Calculated properties

Si vacancy close to the Si(001)/SiO2 interface in model no. 3, in Si, 4.8 Å from interface 2, site coordinated by 4 Si, EF at the Si VBM, chemical potential referenced to Si
functional: HSE06
remark: one site in one model; a nearby site is lower; a lower state of another sort isn't counted; not checked against measurements
formation energy of the defect with charge q = 0: 3.38 eV

a-Ta2O5 (4.7 OH/nm²), reaction Hf(NMe2)4 → HfC8H24N4(H2)* (in which the surface's O-H bond parts, with what it took from the surface in brackets; Hf(NMe2)4 = tetrakis(dimethylamido)hafnium) at a full inhibitor layer of bis(dimethylamino)dimethylsilane (bound by SiMe2(NMe2)2 + H* → SiC4H12N* + C2H7N; 3.1 per nm²), less one molecule per cell,, cell footprint 1.27 nm², gas pressure set to 10 Pa
functional: transition-state theory on rev-vdW-DF2//r2SCAN+rVV10
remark: not checked against measurements; a lower path may exist; from a constrained structure, not a true saddle; one patch of a glass that a learned potential made; the slab has a lower form; with estimated vibrations
log10 of the rate constant from the adsorbed state in s⁻¹ at 250 °C: -0.6

NH2- and H-covered AlN(10-10), each outermost Al bearing one NH2 and each outermost N one H, reaction N-AlMe(OiPr)* + H → N-Al(OiPr)(CH2)* + H2 (hydrogen abstraction by a radical; following N-H* + AlMe2(OiPr) → N-AlMe(OiPr)* + CH4; the grafted Al is bonded to one N and one NH2 of the surface), 0.93 nm² surface cell
functional: ωB97M-V//r2SCAN+rVV10
remark: not checked against measurements
adsorption energy before reaction (negative if bound): -0.04 eV
ΔE_rxn from the separated reactants to the separated products: -0.15 eV
E_rxn with the gaseous product still adsorbed, relative to the separated reactants: -0.22 eV
desorption energy E_des (gaseous product): 0.06 eV

aqueous reaction HOOCCOOH + Ga(OH)2(NHGa(OH)2(H2O))(H2O) → Ga(OH)2(OC(O)(C(O)(OH)))(H2O) + Ga(OH)2(NH2)(H2O), undissociated solutes at 1 mol L⁻¹ in pure water, no explicit solvent molecules
functional: r2SCAN-D4/SMD//B3LYP-D4
remark: checked against only a few measurements
change in Gibbs energy on reaction at 25 °C: -34.7 kJ/mol

MoOCl3 on Mo/N-terminated β-Mo2N(001)
functional: rev-vdW-DF2
remark: this method missed its lab check
adsorption energy E_ads (negative = bound): -5.67 eV
ΔEf [Mo(s), HCl(g), H2O(g), H2(g) reference]: -6.10 eV

HF adsorbate on a clean amorphous Al2O3 substrate, undissociated, 0.90 molecules/nm²
functional: r2SCAN+rVV10
remark: not checked against measurements; one small patch, and a learned potential made the glass; at best metastable, as a reacted form is lower in r2SCAN+rVV10
adsorption energy (negative if bound): -1.00 eV

S-decorated Si dangling bond with one back bond each to Ge, O and Si near the interface of the HfO2/SiO2 stack with Si0.75Ge0.25(001) coherently strained to Si, 0.6 Å beneath interface 1 in Si0.75Ge0.25, upper (001) Si0.75Ge0.25–SiO2 interface
functional: HSE06
remark: one site in one model
net spin moment, q = -1: 0.00 μB
closest-neighbor bond length of the S atom, to Si, charge state -1: 2.04 angstrom
IAO partial charge on S (charge state -1): -0.67 e

CH3CH2CHC on Ir(211)
functional: optB88-vdW//rev-vdW-DF2
remark: the same calculation in rev-vdW-DF2 missed its lab check
formation energy referenced to gas-phase CH4 and H2: 2.31 eV

a-InGaZnO4, O atom (bonded to 1 In, 1 Ga and 2 Zn; 2.76 Å from the defect) at an O vacancy (charge 0; the missing O was bonded to 2 In and 2 Ga; nearest metals In at 1.6 Å, Ga at 2.0 Å, Ga at 2.4 Å, In at 2.6 Å and Zn at 2.9 Å)
functional: HSE06 on r2SCAN geometries
remark: such values missed their lab check; a learned potential made the glass
¹⁷O QCC (C_Q): -1.72 MHz

3C-silicon carbide, point defect Al_{Si}, lowest-energy configuration for each charge state
functional: r²SCAN
remark: not checked against measurements
lowest eigenvalue of the elastic dipole tensor in charge state 0 (positive for lattice expansion): 0.1 eV
intermediate principal elastic dipole component, charge 0 (sign convention: positive = expansive): 7.6 eV
P1 in the 0 charge state (elastic dipole principal values ordered P1 ≥ P2 ≥ P3, positive for dilatation of the crystal): 7.6 eV

diamond (carbon), point defect Bi_{C}, defect charge +1, concentration 1e20 cm⁻³, carrier-phonon scattering not included
functional: r2SCAN + T-matrix and Boltzmann transport
remark: this method missed its lab check on dopants that give free carriers
κL (300 K, boundary MFP 20 nm): 61.4 W/m-K
κL (300 K, boundary MFP 100 nm): 162 W/m-K
κL (300 K, boundary MFP 1000 nm): 286 W/m-K

clean Mo(110) surface, Mo(CO)6 adsorbed on a full inhibitor layer of butanal (bound by butanal → C4H7O* + ½ H2; 5.9 per nm²), less one molecule per cell,, cell footprint 1.54 nm², gas pressure set to 10 Pa
functional: transition-state theory on optB88-vdW//r2SCAN+rVV10
remark: not checked against measurements; with estimated vibrations
log₁₀ of the equilibrium fractional surface coverage of the undissociated molecule at 250 °C, reactions excluded: -8.0

In-Ga-Zn oxide (amorphous, 5:1:6 metal atomic ratio), O atom (bonded to 1 In, 1 Ga and 1 Zn; 3.06 Å from the defect) at an O vacancy (charge 0; the missing O was bonded to 2 In and 2 Zn; nearest metals Zn at 1.7 Å, In at 1.8 Å, In at 2.0 Å, Zn at 2.4 Å and Zn at 3.1 Å)
functional: r²SCAN
remark: not checked against measurements; a learned potential made the glass; with the core hole its sign may differ
initial-state O 1s binding energy relative to the average for oxygen in the defect-free film: -0.26 eV
O 1s BE shift (initial state only, same atom, defective minus pristine): 0.08 eV

clean Ru(0001) surface, reaction [C4H10O3P]H* + MoO2Cl2 → [C4H10O3P]MoOCl2(OH)* at a full inhibitor layer of butylphosphonic acid (bound by BuPO3H2 → PC4H10O3* + ½ H2; 5.7 per nm²), 1.57 nm² supercell
functional: rev-vdW-DF2//r2SCAN+rVV10
remark: not checked against measurements; an inhibitor lifts off the surface, over an unknown barrier; an unconfirmed saddle; its electronic state is in doubt; the reference layer relaxed to a lower form
TS energy relative to separated reactants: 0.45 eV

gas-phase reaction Al(CH3CH(CH3)O)(CH3)2 + Si(OH)(CH3)(OSiH3)2 → Al(OSi(CH3)(OSiH3)2)(CH3)2 + CH3CH(CH3)OH, second reactant: a molecular model of a silanol beside a methyl; surface modeled: a low-k organosilicate
functional: PBE0-D3(BJ)//ωB97X-D3(BJ)
remark: not checked against measurements; the pair has a much lower bound form, so the molecule may stay on the site instead; the new group bends back onto the metal, which a surface may not allow
reaction enthalpy ΔHr (298 K): -36.9 kJ/mol

a-HfO2 (6.7 OH/nm²), tetrakis(dimethylamido)hafnium adsorbed, 1.19 nm² supercell
functional: transition-state theory on HSE06-D3(BJ)//r2SCAN+rVV10
remark: not checked against measurements; includes a rearrangement of the surface; one patch of a glass that a learned potential made
Arrhenius activation energy of molecular desorption at 250 °C: 2.00 eV
log10 of the molecular desorption rate constant in s⁻¹ at 150 °C: -0.3
log10 of the molecular desorption rate constant in s⁻¹ at 250 °C: 4.3
log10 of the molecular desorption rate constant in s⁻¹ at 350 °C: 7.4
log10 of the molecular desorption rate constant in s⁻¹ at 450 °C: 9.6

unsaturated Si bond with three Si back-bonds near the SiO2/Si0.75Ge0.25(001) interface, Si0.75Ge0.25 being strained to Si, 0.8 Å into the Si0.75Ge0.25 from interface 2, total charge 0, reaction: Si• + NH3 → Si-NH2 + H
functional: r2SCAN + harmonic transition-state theory
remark: one path at one site in one model; the bonds that change differ from those named; the released atom ends up bonded, not free; the products have a lower arrangement; only H's modes are counted; no tunnelling; not checked against measurements
kr,H/kr,D at 125 °C: 2.2
kr,H/kr,D at 400 °C: 1.7

gaseous [Lu(NH2)3]2
functional: PBE0-D3(BJ)
permanent dipole moment: 0.03 D
energy of the highest-lying occupied molecular orbital: -6.18 eV
calculated frontier orbital energy gap: 5.26 eV
zero-point energy (ZPE): 396.8 kJ/mol
absolute entropy at 298 K (standard state): 507 J/(mol K)
wavenumber of the strongest IR-active mode in the harmonic approximation: 656 1/cm

the gas-phase dissociative ionization e⁻ + CF2=CFCH=CH2 → CF2CFCHCH + H⁺ + 2 e⁻, parent molecule: 1,1,2-trifluoro-1,3-butadiene
functional: B2GP-PLYP-D3(BJ)//ωB97X-D3(BJ)
remark: this method's mean absolute error is over its lab check's limit
reaction threshold energy from thermochemistry at 0 K: 18.39 eV

clean Cu(111) surface, surface Cu atom (bonded to 9 Cu, and to Ge of the adsorbate; level with the adsorbate-free surface's top heavy atom; one of 2 alike) beside reacted GeH4 (split into GeH3 (on Cu) and H (on Cu)), 1.14 nm⁻² coverage
functional: RPBE ΔSCF on r2SCAN+rVV10 geometries
remark: its lab check passed, but had no case like this; other products may be lower
Cu 2p3/2 XPS peak position on a Fermi-referenced binding-energy scale calibrated with one measured line: 932.72 eV
ΔBE(Cu 2p3/2) vs. the substrate peak: -0.09 eV

the gas-phase oxidative addition Rh(acac)(CO) + NH3 → RhH(acac)(NH2)(CO), acac: acetylacetonate
functional: ωB97X-D3(BJ)
remark: a species has a lower, rearranged form
molar reaction entropy ΔrS at T = 298 K and p = 1 bar: -150.8 J/(mol K)
vibrational zero-point term in ΔrH: 1.8 kJ/mol

breakup of the free negative ion MoOBr4⁻ into MoBr4 and O⁻ fragments
functional: ωB97M-V//ωB97X-D3(BJ)
remark: not checked against measurements; unsure, as CCSD(T) disagrees
dissociation energy at 0 K: 7.53 eV

lutetium monosilicide (Cmcm), at the r2SCAN equilibrium geometry, lattice constants ordered c < a < b
functional: HSE06 + Boltzmann transport with a constant mean free path
remark: not checked against measurements
transverse orbital magnetoresistance Δρ/ρ at Bλ = 100 T nm (averaged over three axes): 0.61 %
transverse orbital magnetoresistance Δρ/ρ at Bλ = 1000 T nm (averaged over three axes): 29 %
longitudinal orbital MR ratio [ρ(B) − ρ(0)]/ρ(0) at Bℓ = 100 T nm, three-axis mean: 0.32 %
longitudinal orbital MR ratio [ρ(B) − ρ(0)]/ρ(0) at Bℓ = 1000 T nm, three-axis mean: 15 %

gas-phase reaction HfCl3(OEt) → HfCl3(OH) + C2H4
functional: CCSD(T)//PBE0-D3(BJ)
remark: not checked against measurements
one-step enthalpic barrier at 298 K: 261.3 kJ/mol